Cr (space group Im-3m) was studied in DFT-r2SCAN, where its largest atomic magnetic moment equals 2.51 Bohr magnetons, its magnetisation μ$_{0M}$ equals 0.00 T, its abs(P(E$_F$)) equals 0.00 % and its energy gain of the FM state over the most stable alternative spin configuration equals -260.3 meV per magnetic atom. When it is measured, the ordered moment is 0.4 μB (bcc, for Cr, approximate).

Nb2 Pd1 S4 (space group R$\bar{3}$m) was studied in r2SCAN+rVV10 (remark: the magnetic order is undecided), where its largest atomic magnetic moment equals 0.16 Bohr magnetons, its magnetisation μ$_{0M}$ equals 0.01 T, its abs(P(E$_F$)) equals 7 % and its energy gain of the FM state over the most stable alternative spin configuration equals 0.0 meV per magnetic atom.